crystal & symmetry & system & theory & result & experiment \\
\hline
Li2SrTa2S7 & I4/mmm, no. 139 & - & GGA-PBE & lattice constant a 4.879 Å; lattice constant c 21.04 Å; density 4.561 g/cm³; mean distance to the nearest neighbour 2.494 Å; shortest distance from Sr to its first shell of neighbours 3.357 Å; longest distance from Sr to its first shell of neighbours 3.450 Å & - \\
CsVI3 & P63/mmc, no. 194 & spin polarization neglected & r²SCAN & lattice constant a 8.063 Å; lattice constant c 6.804 Å; density 4.895 g/cm³; mean distance to the nearest neighbour 3.029 Å & CsVI3 (CsNiCl3 type, P63/mmc): a = 8.1, c = 6.77 Å \\
ruthenia & P42/mnm, no. 136 & biaxial ε∥ = -1.2%, (001) plane & GGA-PBEsol & lattice constant a 4.409 Å; lattice constant c 3.120 Å; density 7.287 g/cm³; mean distance to the nearest neighbour 1.917 Å; shortest distance from Ru to its first shell of neighbours 1.917 Å; longest distance from Ru to its first shell of neighbours 1.968 Å & unstrained RuO2 (C4 (rutile) type, P42/mnm): a = 4.52, c = 3.12 Å; unstrained RuO2 (tetragonal, P42/mnm): density = 6970 kg/m³ (298 K) \\
HfNiSi2 & Pmn21, no. 31 & biaxial ε∥ = +1%, (001) plane & GGA-PBEsol & lattice constant a 3.869 Å; lattice constant b 5.672 Å; lattice constant c 5.088 Å; density 8.726 g/cm³; mean distance to the nearest neighbour 2.450 Å; shortest distance from Ni to its first shell of neighbours 2.371 Å & - \\
Rb2V2Sb2O7 & P-3m1, no. 164 & - & PBE+U & lattice constant a 6.035 Å; lattice constant c 8.707 Å & - \\
Co4HfZrSi4 & C2/m, no. 12 & biaxial ε∥ = -1%, (100) plane & GGA-PBE & lattice constant a 10.39 Å; lattice constant b 3.697 Å; lattice constant c 7.396 Å; density 7.728 g/cm³; mean distance to the nearest neighbour 2.357 Å; shortest distance from Si to its first shell of neighbours 2.229 Å & - \\
Sn2GeSi5 & P3m1, no. 156 & - & GGA-PBEsol & lattice constant a 4.040 Å; lattice constant c 26.75 Å; density 3.956 g/cm³; mean distance to the nearest neighbour 2.425 Å & - \\
Hf2Ta3V2C7 & R3m, no. 160 & biaxial ε∥ = +1.2%, (0001) plane & GGA-PBEsol & lattice constant a 3.166 Å; lattice constant c 52.44 Å; density 11.88 g/cm³; mean distance to the nearest neighbour 2.193 Å; shortest distance from Hf to its first shell of neighbours 2.244 Å; longest distance from Hf to its first shell of neighbours 2.302 Å & - \\
KAgV3O7 & Fmmm & - & PBE+U & lattice constant a 6.159 Å; lattice constant b 11.94 Å; lattice constant c 16.27 Å & - \\
Mg2In2O5 & P63/mmc & +1% biaxial strain in the (11-20) plane & r²SCAN & lattice constant a 3.465 Å; lattice constant c 22.88 Å; density 5.053 g/cm³; mean distance to the nearest neighbour 2.023 Å; shortest distance from In to its first shell of neighbours 1.989 Å; longest distance from In to its first shell of neighbours 2.272 Å & - \\
TbNi4As2 & P42/mnm, no. 136 & - & GGA-PBE & lattice constant a 7.244 Å; lattice constant c 3.782 Å & - \\
LiSbO2 & P3m1, no. 156 & pressure: 4 GPa & PBE+D3(BJ) & lattice constant a 3.794 Å; density 4.814 g/cm³; mean distance to the nearest neighbour 2.099 Å; change in volume -6.377 % & - \\
Mn3Fe2O6 & P1, no. 1 & - & PBE+U & lattice constant a 5.234 Å; lattice constant b 6.028 Å; lattice constant c 8.221 Å & - \\
TaW3S8 & P-6m2, no. 187 & - & PBE+D3(BJ) & lattice constant a 3.190 Å; lattice constant c 24.12 Å; density 7.723 g/cm³; mean distance to the nearest neighbour 2.422 Å & - \\
PtNiGe2 & Pmc21, no. 26 & biaxial ε∥ = +2.4%, (001) plane & GGA-PBE & lattice constant a 3.694 Å; lattice constant b 6.220 Å; lattice constant c 5.458 Å; density 10.57 g/cm³; mean distance to the nearest neighbour 2.438 Å; shortest distance from Ni to its first shell of neighbours 2.421 Å & - \\
TaMoSSe3 & P3m1, no. 156 & biaxial ε∥ = +0.5%, (0001) plane & PBE+D3(BJ) & lattice constant a 3.339 Å; lattice constant c 12.47 Å; density 7.527 g/cm³; mean distance to the nearest neighbour 2.522 Å; shortest distance from Ta to its first shell of neighbours 2.460 Å; longest distance from Ta to its first shell of neighbours 2.592 Å & - \\
LaFe3Si2 & P6/mmm, no. 191 & biaxial ε∥ = -2.4%, (0001) plane & GGA-PBE & lattice constant a 5.177 Å; lattice constant c 3.769 Å; density 6.884 g/cm³; mean distance to the nearest neighbour 2.502 Å; shortest distance from La to its first shell of neighbours 2.989 Å; longest distance from La to its first shell of neighbours 3.202 Å & - \\
SnSi2 & P3m1, no. 156 & - & GGA-PBEsol & lattice constant a 4.075 Å; lattice constant c 20.27 Å; density 3.984 g/cm³; mean distance to the nearest neighbour 2.447 Å & - \\
MgBi2SnO6 & Cm, no. 8 & pressure: 5 GPa & GGA-PBE & lattice constant a 5.879 Å; lattice constant b 5.724 Å; lattice constant c 8.101 Å; density 8.008 g/cm³; mean distance to the nearest neighbour 2.030 Å; shortest distance from Bi to its first shell of neighbours 2.153 Å & - \\
InAlSe2 & Cm, no. 8 & +2% uniaxial strain parallel to [100] & PBE+D3(BJ) & lattice constant a 11.59 Å; lattice constant b 3.934 Å; lattice constant c 13.27 Å; density 5.281 g/cm³; mean distance to the nearest neighbour 2.581 Å; shortest distance from In to its first shell of neighbours 2.680 Å & - \\
Pb4S2SeTe & Pmm2, no. 25 & - & rev-vdW-DF2 & lattice constant a 4.281 Å; lattice constant b 4.485 Å; lattice constant c 12.05 Å; density 7.890 g/cm³; mean distance to the nearest neighbour 2.830 Å; shortest distance from Te to its first shell of neighbours 3.062 Å & - \\
TiW & Cmmm, no. 65 & biaxial ε∥ = +1%, (001) plane & GGA-PBEsol & lattice constant a 3.172 Å; lattice constant b 4.564 Å; lattice constant c 4.358 Å; density 12.20 g/cm³; mean distance to the nearest neighbour 2.695 Å; shortest distance from Ti to its first shell of neighbours 2.695 Å & - \\
Sc2InGaN4 & P21/m, no. 11 & biaxial ε∥ = -0.8%, (001) plane & GGA-PBEsol & lattice constant a 5.406 Å; lattice constant b 3.128 Å; lattice constant c 10.50 Å; density 6.257 g/cm³; mean distance to the nearest neighbour 2.185 Å; shortest distance from In to its first shell of neighbours 2.266 Å & - \\
Sc2GaAl3N6 & Cm, no. 8 & biaxial ε∥ = +2%, (100) plane & GGA-PBE & lattice constant a 9.465 Å; lattice constant b 4.415 Å; lattice constant c 6.134 Å; density 4.430 g/cm³; mean distance to the nearest neighbour 2.081 Å; shortest distance from Al to its first shell of neighbours 2.013 Å & - \\